Simulation summary

Task: estimate the scalar-relativistic r2SCAN result for a pair of neutral Cr and Cu atoms in vacuum (for the lowest state found, signed by the polarity of the copper end).
Answer: μ(R = 1.2 Å) -1.06 D, μ(R = 1.3 Å) -1.16 D, μ(R = 1.4 Å) -1.42 D, μ(R = 1.5 Å) -1.59 D, μ(R = 1.6 Å) -1.62 D and μ(R = 1.8 Å) -1.57 D

Task: estimate the LAK with a full core hole on r2SCAN geometries result for an O atom (neighbours In at 2.06 Å (which has 5 O), In at 2.17 Å (5 O), In at 2.23 Å (5 O), In at 2.45 Å (6 O)) in amorphous In2O3 (defect-free, quenched sample 2, 1 eV broadening, energy scale calibrated to ZnO's measured peak) (remark: such values missed their lab check; a learned potential made the glass).
Answer: O K-edge absorption threshold (taken at a cross-section of 0.25 Mb) 531.30 eV, center of gravity of the O K-edge absorption from 528 to 548 eV 538.09 eV, photon energy of the 1st of 3 absorption maxima at the oxygen K edge 533.3 eV, O K-edge NEXAFS peak energy (2nd peak out of 3) 537.1 eV and energy of the 3rd of 3 absorption maxima at the oxygen K edge 545.0 eV

Q: What does PBEsol (partly with r2SCAN force constants) + T-matrix and Boltzmann transport give for Co_Al in α-alumina (charge state 0, orientational average) (remark: the same calculation in r2SCAN missed its lab check)?
A: The lattice thermal conductivity κL (300 K, 1e17 defects/cm³) is 36.5 W/mK, the phonon thermal conductivity at 300 K and a defect density of 1 × 10¹⁸ cm⁻³ is 36.4 W/mK, the 300 K lattice thermal conductivity at a defect density of 1E19 cm-3 is 36.2 W/mK, the kph (300 K, defect conc. 1e20 cm⁻³) is 33.9 W/mK and the phononic thermal conductivity at 300 K with 1 × 10²¹ defects per cubic centimetre is 24.1 W/mK.

Task: estimate the RPBE ΔSCF on r2SCAN+rVV10 geometries result for a surface Co atom (bonded to 9 Co, and to Cl of the adsorbate; 0.1 Å above the adsorbate-free surface's top heavy atom; one of 6 alike) beside reacted Cl2 (split into 2 × Cl (on Co)) on pristine cobalt (0001) substrate (1.19 nm⁻² coverage) (remark: other products may be lower; about the mean of a spin-split line).
Answer: Co 2p3/2 chemical shift referenced to the substrate's own Co 2p3/2 line -0.20 eV

Q: What does r2SCAN + T-matrix and Boltzmann transport give for Si_Ga in monoclinic gallium oxide (tetrahedral Ga site, +1 charge state, free-carrier scattering neglected, directionally averaged) (remark: this method missed its lab check on dopants that give free carriers; the defect's scattering is probably a little low)?
A: The defect concentration giving ΔκL/κL,0 = −10% at 300 K is 8.2e+19 cm⁻³.

Task: estimate the rev-vdW-DF2 result for the reaction Cu(CH3C(CH2)CH3)* → Cu* + CH3C(CH2)CH3* on Al-terminated θ-CuAl2(001) (remark: this method puts whole depositions too far uphill; the surface itself rearranges).
Answer: surface reaction energy ΔE, each adsorbate in its own cell 0.04 eV

Q: What does RPBE on rescaled rev-vdW-DF2 geometries give for a single I_Si defect 0.5 Å beneath the Si-terminated t-WSi2(112) surface (I shifts off the site during geometry optimization) (remark: the same calculation in rev-vdW-DF2 missed its lab check on pure metals)?
A: The substitution energy of I for Si (I referenced to gas-phase HI minus ½ H2, Si to solid Si) is -0.16 eV and the energy of segregation from the corresponding site 4.4 Å deep to this site (negative if favorable) is -4.99 eV.

Q: What does CCSD(T)//ωB97X-D3(BJ) give for the ligand redistribution MoF5(g) + SiH2Cl2(g) → MoClF4(g) + SiH2ClF(g) (remark: not checked against measurements; its basis overbinds saddles with such heavy atoms, so the barrier is probably too low)?
A: The activation enthalpy at 298 K relative to the separated reactants on the doublet surface is 8.5 kJ mol⁻¹.

Q: What does transition-state theory on r2SCAN+rVV10 give for the reaction H(g) + NH2* → NH* + H2(g) (abstraction by a radical) at a surface Si atom on otherwise H-covered (11-20) surface of 4H-SiC (H on an adjacent C, 1.07 nm² surface cell) (remark: this method missed its lab check on barriers)?
A: The log10(rate/s⁻¹) per free site from the gas at 1 Torr, 1100 °C is 4.0, the log10(rate/s⁻¹) per free site from the gas at 1 Torr, 1350 °C is 4.2 and the log10(rate/s⁻¹) per free site from the gas at 1 Torr, 1600 °C is 4.3.

Task: estimate the LDA result for monoclinic HfO2 (P21/c) (σ = 0).
Answer: average clamped static dielectric constant 17.5, minimum principal static dielectric constant (clamped, constant strain) 14.2, middle eigenvalue of the static dielectric tensor at fixed strain 18.1 and maximum principal value of the clamped static dielectric tensor (constant strain) 20.1

Task: estimate the r2SCAN-D4//ωB97X-D3(BJ) result for the gas-phase dissociative ionization e⁻ + SiF3(acac) → SiF3 + acac⁺ (rearranged) + 2 e⁻ (acac: acetylacetonato) (remark: not checked against measurements).
Answer: thermochemical threshold at 0 K 13.02 eV

Task: estimate the DD-PBE0 on HSE06 geometries result for Ga on Zn's site next to Zn on Ga's site in InGaZnO4 (space group P2/m) (Ga and Zn ordered in rows, charge +1, spin 1/2, about C1 symmetry, nucleus: Ga with 5 O at 1.88 to 2.01 Å, 1.95 Å from the atom with the most spin) (remark: the isotropic part lacks core polarization).
Answer: ⁶⁹Ga isotropic hyperfine coupling -68.6 MHz and anisotropic part (A∥ − a_iso)/2 of the ⁶⁹Ga hyperfine interaction -1.16 MHz

Task: estimate the PBEsol on r2SCAN+rVV10 geometries result for a substrate-free ZrO2 film 3 cation layers thick, cut parallel to the (111) plane of the non-polar Pbcn crystal (clean slab, indexed to a 5.0 × 5.6 × 5.2 Å bulk cell) (remark: not checked against measurements; the Pbcn crystal isn't quite a minimum; the film left that phase as it relaxed, and what it became depends on the search).
Answer: slab energy in excess of the bulk crystal divided by the total area of both surfaces 1.045 J/m^2, relative energy with the bulk monoclinic (P21/c) phase set to zero 683.3 meV per cation and absolute value of the vacuum-level discontinuity across the film 0.00 eV

Task: estimate the r2SCAN + Landauer transport result for the asymmetric 40.5° grain boundary (5 -14 3)/(-5 -13 6) (Σ23) in CsCl-type IrAl (remark: this method missed its lab check on pure metals' clean boundaries; a form of nearly equal energy has another resistance; may not be converged).
Answer: specific resistance (resistance × area) 7.69 fΩ m², ⟨R⟩ for electrons impinging from the (5 -14 3) grain 70.5 %, ⟨R⟩ for electrons impinging from the (-5 -13 6) grain 70.8 % and area-normalised Landauer conductance, G/A 0.09194 ×10¹⁵ S/m²

Q: What does r2SCAN-D4//ωB97X-D3(BJ) give for gaseous CuCl(C2Me2) (name: (2-butyne)chlorocopper) (remark: not checked against measurements)?
A: The adiabatic electron affinity Eea is 0.60 eV and the E(neutral) − E(anion) at the anion's equilibrium geometry is 2.36 eV.

Task: estimate the scalar-relativistic Hartree-Fock result for a pair of neutral Li and N atoms in vacuum (lowest-energy electronic solution found, vs. two non-interacting atoms) (remark: not checked against measurements).
Answer: interaction energy at a separation of 0.6 Å 38.31 eV, interaction energy at a separation of 0.7 Å 25.46 eV, interaction energy at a separation of 0.8 Å 17.90 eV, interaction energy at a separation of 0.9 Å 12.83 eV, interaction energy at a separation of 1 Å 9.266 eV and interaction energy at a separation of 1.1 Å 6.260 eV